Computed values

Crystal, Symmetry, System, Theory, Remark, Result
V, Im-3m, "F migration by the interstitial mechanism, under 1 bar each of HF and H2, as if the solution stayed dilute and no compound formed", r2SCAN + harmonic transition-state theory, "not checked against measurements; run without spin, though r2SCAN would give the crystal moments", log₁₀[Φ/(atoms m⁻¹ s⁻¹)] at 100 °C 4.8; log₁₀[Φ/(atoms m⁻¹ s⁻¹)] at 400 °C 10.5; log₁₀[Φ/(atoms m⁻¹ s⁻¹)] at 800 °C 13.2
m-hafnium(IV) oxide, -, "Ca-for-Hf substitution next to a N-for-O substitution, most stable configuration of each charge state", HSE06, the supercell may bias an open shell's anisotropy; not checked against measurements, "lowest principal value of the force dipole tensor at defect charge q = +2, Fermi level at the top of the valence band (positive when it dilates the crystal) 8.2 eV; intermediate principal component of the defect elastic dipole in charge state +2, Fermi energy at the valence-band maximum, positive for a defect that expands the host 17.8 eV; largest elastic dipole eigenvalue at charge +2, Fermi energy at the valence-band maximum (positive if the lattice expands) 18.6 eV"
"Co(CO)₃(NO)* → Co(CO)₃* + NO* on the (110) face of CoAl, Al/Co-terminated, with 2.2 CH₃CH(CH₂)CH₃ nm⁻² preadsorbed", -, supercell area of 0.91 nm², rev-vdW-DF2, "this method missed its lab check on clean surfaces' barriers; the layer rearranges into a higher form than its reference, and a lower one may exist; the barrier may be far too high, as the top wasn't joined to the reactant; no saddle, as the path falls straight to the products", E_max(proposed path) − E(gas-phase reactant) -2.47 eV
Ga3AlP4, P-43m, "Mn on Ga's site, an ordered alloy", HSE06, -, "shortest Mn–P separation, defect charge +1 2.37 Å; Mn displacement from the ideal lattice site, charge state +1 0.05 Å; shortest Mn–P separation, defect charge 0 2.40 Å; Mn displacement from the ideal lattice site, charge state 0 0.00 Å; shortest Mn–P separation, defect charge -1 2.43 Å; Mn displacement from the ideal lattice site, charge state -1 0.00 Å"
alpha-aluminum(III) oxide, -, "Ga-for-Al substitution next to a Cu interstitial defect, charge 0, spin 1/2, about C3 symmetry, nucleus: O with 4 Al at 1.81 to 1.99 Å, 4.33 Å from the atom with the most spin, mean of 3 alike", r2SCAN on HSE06 geometries, "this charge is never the stable one; the sign means little, as η is near 1", ¹⁷O quadrupole coupling constant -2.17 MHz
single Nb adatom at an A step (with a square microfacet) of Co(0001), -, -, transition-state theory on RPBE, the same calculation in r2SCAN+rVV10 missed its lab check on barriers, step-down hop rate per path at 25 °C 0.0062 s⁻¹; step-down hop rate per path at 100 °C 5.2 s⁻¹; step-down hop rate per path at 250 °C 11000 s⁻¹; step-down hop rate per path at 400 °C 770000 s⁻¹
rutile germanium(IV) oxide, -, "Pt-for-Ge substitution, charge +1, spin 1/2, about D2h symmetry, nucleus: O with 1 Pt at 1.91 Å and 2 Ge at 1.92 Å, 1.91 Å from the atom with the most spin, mean of 2 alike", r2SCAN on HSE06 geometries, "the sign means little, as η is near 1", ¹⁷O quadrupole coupling constant 6.38 MHz
"aqueous Ti(OH)₃-OTi(OH)₃ + HF reaction (Ti–O cleavage, TiO₂ cluster model)", -, "plus 2 explicit H2O, etchant conc. 1 M, route beginning with attachment of the incoming group to the metal", ωB97M-V/SMD//B3LYP-D4, "this method missed its lab check; includes the metal's uptake of water; the metal may hold too few waters; forms with a further bridge, which can be much lower, were left out", "electronic energy of the pre-reaction complex with respect to the separated reactants -72.3 kJ/mol; electronic energy of the Ti–F bond-forming first transition state with respect to the separated reactants -58.1 kJ/mol; INT electronic energy vs. separated reactants (non-water ligand added to metal, target bond unbroken) -105.2 kJ/mol; electronic energy of TS2 (Ti-O bond cleavage) relative to the separated reactants -69.3 kJ/mol; electronic energy of the post-reactive complex measured from the reactants at infinite separation -76.6 kJ/mol"
bare Ta(110), -, "N atom (bonded to 5 Ta of the surface) of reacted NO (split into N (on Ta) and O (on Ta)), coverage 0.81 per nm²", PBEsol ΔSCF on r2SCAN+rVV10 geometries, not checked against measurements; other products may be lower, work-function-corrected N 1s binding energy shift vs. N with 3 bonded H neighbours in NH₃ vapour (Φ of the adsorbate-free surface added) -3.22 eV
(111)-oriented germanium passivated with one hydrogen atom on each topmost atom, -, "ordered monolayer of the alkene C20H40 (Ge-H* + R-CH=CH2 → Ge-CH2CH2R*, R = octadecyl), 1-molecule cell, 3.61 molecules/nm²", BEEF-vdW on rev-vdW-DF2 geometries, this kind of calculation missed its lab check; such changes were mostly too negative, Φ_coated − Φ_uncoated (step in E_vac at zero band bending) -0.71 eV
hafnium zirconate (HfZrO₄), "Pc, no. 7", "Al-for-Hf substitution next to an Y-for-Hf substitution, spin-1/2 center of approximate C1 symmetry in the -1 charge state, polar o-phase, Hf and Zr ordered on alternate (001) planes", PBEsol on HSE06 geometries, this charge is never the stable one, total net spin on aluminum atoms -0.01 electrons; total net spin on hafnium atoms 0.00 electrons; total net spin on oxygen atoms 1.01 electrons; total net spin on yttrium atoms 0.00 electrons; total net spin on zirconium atoms -0.01 electrons
tin diffusion along the Σ5 (210)[001] symmetric tilt grain boundary in fcc rhodium, -, -, RPBE, the same calculation in r2SCAN missed its lab check, substitutional tin energy relative to the most stable tin state there 0.00 eV; energy difference between the substitutional Sn–vacancy pair on Rh sites and the most stable state of Sn there 0.35 eV; ΔE of the Sn interstitial or interstitialcy vs. the most stable Sn configuration there 0.99 eV
amorphous InZnO_x (In/Zn = 1/2), -, "Zn atom (bonded to 3 O; to 4 O without the defect; 2.07 Å from the defect) at an O vacancy (charge +2; the missing O was bonded to 3 Zn; nearest metals Zn at 2.1 Å, Zn at 2.2 Å, Zn at 2.8 Å, Zn at 2.8 Å and Zn at 3.2 Å)", HSE06 on r2SCAN geometries, such values missed their lab check; a learned potential made the glass, C_Q(⁶⁷Zn) 53.1 MHz
gas-phase reaction NiBr2 + H2 → NiHBr + HBr, -, -, CCSD(T)//PBE0-D3(BJ), not checked against measurements; the saddle lies below the separated products; the program warned about an electronic state; a large T1 diagnostic; oxidative addition wasn't searched, one-step activation enthalpy at 298 K relative to the separated reactants 124.8 kJ/mol
"ZnO(0001) (wurtzite, hydroxylated, 5.6 bridging OH/nm²)", -, "C atom (in C2H5OZn; bonded to 3 H and C) of the adsorbed product of the step O-ZnEt* + H2O2 → O-Zn(OEt)* + H2O (earlier: ZnEt2 binds at O-H and loses Et as C2H6), surface coverage 0.92 nm⁻²", HSE06 ΔSCF on r2SCAN+rVV10 geometries, not checked against measurements; the slab has an unscreened polarization field; the product may have lower forms, C 1s binding energy shift vs. C bonded to 3 H and C in gas-phase DEZ -2.14 eV
CoCl₂* → CoCl* + Cl* on Co-precovered Co/Si-terminated CoSi(100) (20.5 Co/nm²), -, supercell area of 1.17 nm², r2SCAN+rVV10//rev-vdW-DF2, "the same calculation in rev-vdW-DF2 missed its lab check on clean surfaces' barriers; the energy of spin polarization is rev-vdW-DF2's; the slab's lower magnetic state isn't used; may be off by tenths of an eV, from the treatment of spin; the top lies below the separated reactants or products", activation energy of the reverse reaction from the separately adsorbed products -0.04 eV
bare RuAl(110), -, "Cl atom (bonded to Nb, and to Ru of the surface; one of 4 alike) of intact adsorbed NbCl5, coverage 1.00 per nm²", RPBE ΔSCF on r2SCAN+rVV10 geometries, "not checked against measurements; at best metastable, as a reacted form is lower", "ΔEB(Cl 2p3/2) + Φ(adsorbate-free surface), relative to the average over 5 Cl bonded to Nb in gaseous NbCl₅ -2.54 eV"
decomposition of adsorbed SiH₃N(CH₃)₂ to adsorbed SiH₂N(CH₃)₂ and adsorbed H on silicon-terminated C54 TiSi₂(111) with 10.3 preadsorbed chlorine atoms per square nanometer, -, supercell area of 1.36 nm², rev-vdW-DF2, "the layer has a lower arrangement that the search missed; the surface itself rearranges; counts from the reactant's rearranged layer; the top may be too high, as its layer is in a higher form than the reactant's; may include a further rebuilding of the surface", breaking Si-H bond distance at the TS 2.23 Å; modulus of the imaginary harmonic frequency of the transition structure on a rigid slab 776 cm-1; net QTAIM charge on the adsorbate in the transition state -0.12 e; E_ZPE(TS) − E_ZPE(IS) -0.04 eV
SiH₃N(CH₃)₂ adsorbed on the Si-terminated Mo₃Si(110) surface pre-covered by 5.9 I nm⁻², -, supercell area of 1.35 nm², RPBE//rev-vdW-DF2, the same calculation in rev-vdW-DF2 missed its lab check on clean surfaces, chemisorption or physisorption energy (negative if bound) 0.16 eV
"one P atom on free-standing monolayer h-BN, single B vacancy with 3 rim atoms replaced by O", -, position: landing site, r2SCAN+rVV10, -, calculated Eg at Γ (71-atom periodic sheet) 3.00 eV
Re, P63/mmc, Cr on Re's site at the I2 stacking fault on (0001), r²SCAN, this method missed its lab check, "change in fault energy per 1% of sites, estimated for a dilute random solid solution -9.4 mJ/m²"
oxygen-vacancy–nitrogen complex near the interface of amorphous-Al₂O₃-capped monolayer MoS₂, -, "1.5 Å deep in a-Al₂O₃, measured from interface 1", HISS, one site in one model; shallow levels aren't counted; includes a wider rearrangement of the stack; the defect moves or rebonds away from this site; its depth differs with its charge, ground-state charge for an electron chemical potential at the VBM of monolayer MoS₂ 2 e; q_stable (EF = E_CBM of monolayer MoS₂) 0.00 e
second intermediate in the aqueous cleavage of the Si-O bond of SiF3-OGa(OH)2(H2O) (a cluster model of a silicate of Ga) by acid hydrolysis with H3O⁺, -, "3 further explicit waters, etchant at 1 mol/L, associative path; at this point: adduct", B3LYP-D4/C-PCM, -, silicon–oxygen separation along the bond to the leaving group 1.622 Å
p(2×2) asymmetric-dimer reconstruction of clean Si(100), -, "N atom (bonded to 2 H and C, and to Si of the surface) of intact adsorbed EtNH2, surface coverage 0.85 nm⁻²", HSE06 ΔSCF on r2SCAN+rVV10 geometries, not checked against measurements, core-level N 1s binding-energy shift (relative to N bonded to 2 H and C in gaseous EtNH2) 1.59 eV
monoclinic zirconium(IV) oxide, "P2₁/c, no. 14", "Se-for-O substitution, charge +3, spin 1/2, on the O site with 3 Zr at a mean 2.09 Å, about C1 symmetry, nucleus: Zr with 6 O at 2.03 to 2.33 Å and 1 Se at 2.98 Å, 2.98 Å from the atom with the most spin", r2SCAN on HSE06 geometries, this charge is never the stable one; the isotropic part lacks core polarization; in a test radical the isotropic part was over 25% off the all-electron value, Zr-91 spin-dipolar hyperfine constant A_dip (A∥ = A_iso + 2A_dip) -5.55 MHz
W_2 cluster supported on bare rutile TiO₂(110), -, lowest-energy structure lying parallel to the surface, r2SCAN+rVV10, depends on the slab's thickness, "min. d(W–W), intracluster 2.46 Å; min. distance to a surface oxygen atom 1.97 Å; qB(cluster) 1.50 e; net Hirshfeld spin moment of the cluster 0.0 μ_B; E_adh, frozen free-cluster reference (positive = bound) 6.48 eV"
antiparallel bilayer of MoGe2N4 midway between AbBcBbA BaAcAaB and AbBcBbA CbBaBbC stacking, -, "sites labeled bottom to top, uppercase for anions and lowercase for cations", rev-vdW-DF2, not checked against measurements, stacking energy relative to AbBcBbA BaAcAaB 33.90 meV per unit cell; vertical distance between the nearest atomic planes of adjacent layers 2.998 Å
"1H-MoS₂ monolayer (free-standing) with two nearest-possible S vacancies on opposite faces, plus one P atom", -, -, rev-vdW-DF2 on r2SCAN+rVV10 geometries, "r2SCAN+rVV10 missed the one such barrier measured; bonds of the sheet break open; only between two bound sites, not for getting free; leaving the opening costs more; partly strain, at r2SCAN+rVV10's lattice constant", energy barrier from its landing spot through the sheet to the opposite side 2.14 eV
amorphous GaZnO_x (Ga/Zn = 5/1), -, "Ga atom (bonded to 4 O; 2.94 Å from the defect) at interstitial H (charge -1; as H on metal; nearest metals Ga at 1.5 Å, Zn at 2.1 Å, Ga at 2.5 Å, Ga at 2.8 Å and Ga at 2.9 Å)", r²SCAN, "not checked against measurements; a learned potential made the glass; usually not the lowest form at this charge; without the cell's charged background, about 0.2 eV higher per unit of positive charge; with the core hole its sign may differ", Ga 1s XPS binding energy shift (initial-state approximation) referenced to the mean of all Ga sites in the defect-free film -0.21 eV; initial-state Ga 1s core-level binding energy shift relative to the same atom in the defect-free structure 0.11 eV
amorphous GaZnO_x (Ga/Zn = 1/1), -, "Zn atom (bonded to 4 O at 1.91 to 2.04 Å), quenched structure 8, no defects", r2SCAN with semicore states, such values missed their lab check; a learned potential made the glass, C_Q(⁶⁷Zn) 22.0 MHz
"Mg-for-Co substitution at the coincidence-site-lattice interface of CoSi₂(111) (Si-terminated) and TaN(0001) (WC-type, N-terminated)", -, "areal solute density 1/0.86 nm⁻², commensurate 7:12 surface cells, θ = 10.9°, ε(TaN) = -2.2%, -2.2%", r²SCAN, "this method missed its lab check; an idealized interface, with no sites tried inside the TaN; may depend strongly on the coverage; a lower structure may exist; the clean interface may be only metastable; the conductor would break within itself first; the fracture surfaces are metastable", "Rice-Wang strengthening energy per solute atom (positive = strengthening, negative = embrittling), solute remaining on the TaN surface -1.05 eV; change in work of separation per unit area, solute on the TaN fracture surface -0.20 J m-2"
anatase (TiO₂)_16 containing 1 substitutional C at Ti positions, -, "sp. gr. P1, zero external stress", HSE06 on r2SCAN+rVV10 geometries, not checked against measurements, calculated band gap Eg 3.68 eV